Computed values

HSE06 hybrid DFT gives the (010) surface of LiSeAsS (Cm) (7.9 Å film) an E$_{vac}$ − E$_{VBM}$ of 5.65 eV.

DFT-LDA predicts that trigonal MgCdSSe(11-20) surface (P3m1) (film 6.3 angstroms in thickness) has an E$_{vac}$ − E$_{VBM}$ of 6.34 eV.

r2SCAN meta-GGA predicts that orthorhombic Mg$_{2}$ZnO$_{3}$(100) surface (Cmc2$_{1}$) (film 14.7 angstroms in thickness) has an E$_{vac}$ − E$_{VBM}$ of 5.62 eV.

DFT (PBEsol) predicts that a thin film exposing the (001) face of Ba$_{4}$PbAt$_{4}$ (thickness t ≈ 11 Å (ordered-cell indices), Cl substitution at the outermost At sites) has an E$_{vac}$ − E$_{VBM}$ of 2.65 eV.

DFT (PBEsol) gives tetragonal Y$_{2}$Sc$_{4}$Sn$_{3}$O$_{2}$(101) surface (I4/mmm) (film 8.5 angstroms in thickness) an E$_{vac}$ − E$_{VBM}$ of 2.90 eV.

DFT (PBEsol) gives tetragonal Pb$_{2}$SeTe(100) surface (I4$_{1}$/amd) (film 15.7 angstroms in thickness) an E$_{vac}$ − E$_{VBM}$ of 4.46 eV.

HSE06 hybrid DFT predicts that rhombohedral LiSn$_{3}$BiTe$_{5}$(11-20) surface (R3m) (film 4.4 angstroms in thickness) has an E$_{vac}$ − E$_{VBM}$ of 5.06 eV.

r²SCAN+rVV10 gives monoclinic RbMgMnCl$_{6}$(100) surface (C2) (film 6.5 angstroms in thickness) an E$_{vac}$ − E$_{VBM}$ of 7.57 eV.

DFT (PBEsol) gives hexagonal NaSrBi(10-10) surface (P-62m) (film 14.4 angstroms in thickness) an E$_{vac}$ − E$_{VBM}$ of 2.99 eV.

optB88-vdW gives a (001) film of KHgSe (about 7 Å thick (on the ordered crystal's own axes), with Tl for the outermost K) an E$_{vac}$ − E$_{VBM}$ of 4.25 eV.

HSE06 hybrid DFT gives monoclinic NaO$_{2}$Cl(100) surface (C2/c) (film 14.5 angstroms in thickness) an E$_{vac}$ − E$_{VBM}$ of 6.17 eV.

DFT (PBEsol) gives monoclinic Fr$_{2}$Na$_{3}$Br$_{5}$(100) surface (C2/m) (film 13.2 angstroms in thickness) an E$_{vac}$ − E$_{VBM}$ of 5.48 eV.

HISS+SOC predicts that the (110) surface of Cs2Ga2As2O (C2/m) (7.6 Å film) has an E$_{vac}$ − E$_{VBM}$ of 3.42 eV.

r²SCAN+rVV10 predicts that tetragonal PdS(101) surface (P4$_{2}$/mmc) (film 15.1 angstroms in thickness) has an E$_{vac}$ − E$_{VBM}$ of 5.69 eV.

DFT (PBEsol) gives monoclinic InGa$_{2}$P$_{2}$Sb(010) surface (Cm) (film 6.2 angstroms in thickness) an E$_{vac}$ − E$_{VBM}$ of 5.12 eV.

HSE06 hybrid DFT predicts that the point defect S$_{\mathrm{Se}}$ in a sheet of BiSeBr (1/12 substitution) (remark: doubtful) has an E$_{vac}$ − E$_{VBM}$ of 6.76 eV.

WC gives a (010) film of BeHg4Te5 (about 9 Å thick (on the ordered crystal's own axes)) an E$_{vac}$ − E$_{VBM}$ of 4.92 eV.

HSE06 hybrid DFT gives rhombohedral LuSF(11-20) surface (R-3m) (film 5.8 angstroms in thickness) an E$_{vac}$ − E$_{VBM}$ of 5.71 eV.

TASK predicts that rhombohedral KClF$_{6}$(11-20) surface (R-3) (film 11.2 angstroms in thickness) has an E$_{vac}$ − E$_{VBM}$ of 8.39 eV.

HSE06 hybrid DFT gives orthorhombic ZnGeO$_{3}$(100) surface (Pnma) (film 5.1 angstroms in thickness) an E$_{vac}$ − E$_{VBM}$ of 7.31 eV.

DFT (PBEsol) predicts that monoclinic NaVF$_{4}$(001) surface (P2$_{1}$/c) (film 3.7 angstroms in thickness) has an E$_{vac}$ − E$_{VBM}$ of 3.73 eV.

r2SCAN meta-GGA gives the (11-20) surface of Hg2ZnSTe2 (P3m1) (6.5 Å film) an E$_{vac}$ − E$_{VBM}$ of 5.49 eV.

DFT-LDA gives orthorhombic MgZn$_{3}$O$_{4}$(010) surface (Cmcm) (film 7.8 angstroms in thickness) an E$_{vac}$ − E$_{VBM}$ of 5.07 eV.

r²SCAN+rVV10 gives tetragonal PdTl$_{2}$Br$_{2}$Cl$_{4}$(101) surface (I4/mmm) (film 11.3 angstroms in thickness) an E$_{vac}$ − E$_{VBM}$ of 7.03 eV.

DFT (PBEsol) predicts that a (100) film of Rb2MgHF3 (about 10 Å thick ({100} on the underlying tetragonal axes), with Tl for the outermost Rb) has an E$_{vac}$ − E$_{VBM}$ of 5.10 eV.

r²SCAN+SOC gives monoclinic SrGeN$_{2}$(001) surface (P2$_{1}$/c) (film 10.5 angstroms in thickness) an E$_{vac}$ − E$_{VBM}$ of 3.33 eV.

DFT-LDA predicts that orthorhombic Ag$_{3}$AsSe$_{4}$(100) surface (Pmn2$_{1}$) (film 8.0 angstroms in thickness) has an E$_{vac}$ − E$_{VBM}$ of 5.13 eV.

r²SCAN+rVV10 predicts that a sheet of MgV2O2F8 (C2/m) (3 layers) has an E$_{vac}$ − E$_{VBM}$ of 10.20 eV.

DFT-LDA gives a sheet of AlB2N3 (P63/mcm) (1 layer) an E$_{vac}$ − E$_{VBM}$ of 5.72 eV.

r2SCAN meta-GGA gives Cs2InBiI6(10-10) surface (R-3) (5.1 Å film) an E$_{vac}$ − E$_{VBM}$ of 5.13 eV.

rev-vdW-DF2 gives a 2D sheet of MoTe$_{2}$ an E$_{vac}$ − E$_{VBM}$ of 4.97 eV.

HSE06 hybrid DFT gives monoclinic Ba$_{2}$HgO$_{2}$Br$_{2}$(010) surface (C2/m) (film 6.4 angstroms in thickness) an E$_{vac}$ − E$_{VBM}$ of 5.67 eV.